{"formula": "ZrCu8In3", "sg": "R3m", "xc": "r2SCAN+rVV10", "shear elastic modulus [GPa]": 56, "elastic modulus (E) [GPa]": 149}
{"formula": "BiTe", "sg": "P-3m1", "xc": "DFT (PBEsol)", "shear elastic modulus [GPa]": 23, "elastic modulus (E) [GPa]": 57}